Calculated properties

## Ti-Mn compound TiMn [Pm3̄m]
r2SCAN results
T_Curie: 814 K
T_ord (mean field): 986 K
TCW: 985 K
magnon energy bandwidth: 577 meV
spin-wave stiffness constant D: 1280 meV Å²
A_exch: 18 pJ/m

## tetragonal Sr₃Ti₂O₇ (001) on top of monoclinic Bi₂Se₃O₁₀ (100)
r2SCAN+rVV10 with HSE06 band edges results
remark: this method missed its lab check
ΔEc (Sr₃Ti₂O₇ relative to Bi₂Se₃O₁₀): 0.20 eV

## Ti3In [Pm-3m]
r2SCAN results
T_Curie: 435 K
T_ord (mean field): 659 K
TCW: 659 K
magnon energy bandwidth: 414 meV
spin-wave stiffness constant D: 149 meV Å²
A_exch: 3.7 pJ/m

## orthorhombic calcium titanate [Pnma], Ti self-interstitial
r2SCAN with HSE06 band edges results
remark: further charges may be stable; By its imaginary polar vibration the perfect crystal would distort at 0 K, and these numbers are for the undistorted form
transition level ε(4+/3+) measured down from the CBM: 0.35 eV

## WMo₂Se₄S₂ [P3m1], valence-band holes
r2SCAN+SOC results
remark: The undoped crystal's own electrons and holes change the coefficient by 10 μV/K or more up to 10¹⁹ per cm³ at 900 K, and the second set's often at heavier doping and lower temperature too. Those values hang on the gap, and on giving electrons and holes the same relaxation time. r2SCAN usually makes a gap too narrow. HSE06 gives these bands a gap of 1.13 eV
maximum PF/τ at room temperature with a Seebeck coefficient of at least 100 μV/K in magnitude: 4.3 ×10¹⁰ W/(m K² s)

## thorium osmium germanide ThOs₂Ge₂ [I4/mmm]
r2SCAN results
Os-site Vzz: 5.55 ×10²¹ V/m²
EFG asymmetry (Os): 0.00

## Cr-Ru-Ir compound Cr₂Ru₅Ir [Amm2], 193Ir nuclear gamma resonance (NGR) spectrum
r2SCAN results
QS(Ir): -0.32 mm/s
Ir-site Vzz: -2.03 ×10²¹ V/m²
EFG asymmetry (Ir): 0.19

## manganese arsenide Mn₃As [I4/mmm]
r2SCAN results
average Bader charge of Mn: 0.35 e
average Bader charge of As: -1.05 e

## La2MnAgN [P4/mmm]
r2SCAN+SOC results
manganese orbital moment m_orb for S ∥ c: -0.007 μ_B
Mn orbital magnetic moment (spin quantization axis along a): 0.004 μ_B

## cesium lithium gold chloride Cs₂LiAuCl₆ [I4/mmm]
r2SCAN+rVV10 results
Au-site Vzz: -13.0 ×10²¹ V/m²
EFG asymmetry (Au): 0.00
magnitude of e²qQ/h at the Au site: 172 MHz
highest Au NQR frequency: 86.2 MHz

## Fe-Ni-Al compound Fe₂NiAl [P4/mmm]
r2SCAN+SOC results
MAE density: 0.083 MJ/m³
magnetocrystalline anisotropy energy: 0.012 meV per magnetic atom
magnetocrystalline anisotropy field μ₀H_A: 0.16 T
κ (magnetic hardness): 0.25
theoretical (BH)_max: 146 kJ/m³

## potassium mercury manganese chloride K₂HgMnCl₆ [P1̄]
r2SCAN+U+rVV10 results
Hg-site Vzz: 8.72 ×10²¹ V/m²
EFG asymmetry (Hg): 0.29

## BeCN₂ [I4̄2d], P at the N position
r2SCAN with HSE06 band edges results
transition level ε(4+/2+) measured from the VBM: 0.51 eV

## hafnium rhodium platinum boride Hf₂Rh₄Pt₂B [I4/mmm]
r2SCAN results
Hf-site Vzz: 0.39 ×10²¹ V/m²
magnitude of e²qQ/h at the Hf site: 31.7 MHz
highest Hf NQR frequency: 6.80 MHz
EFG asymmetry (Rh): 0.86

## Pd-Au-In compound Pd₃Au₂In₈ [Cmmm]
r2SCAN results
Au-site Vzz: 5.31 ×10²¹ V/m²
EFG asymmetry (Au): 0.13
magnitude of e²qQ/h at the Au site: 70.3 MHz
highest Au NQR frequency: 35.2 MHz

## CdSbP [C2]
r2SCAN+rVV10 and r2SCAN results
remark: signs depend on the cell's orientation
d34 coefficient: 2.0 pC/N